crystal & space group & theory & band centre from the valence band top (filled shells, W 5d) [eV] & electrons per atom (filled shells, Se 4p) & band centre from the valence band top (filled shells, Se 4p) [eV] \\
\hline
Ge1 Rb4 Se6 W1 & P1 & r2SCAN+rVV10 & -3.11 & 4.7 & -2.52 \\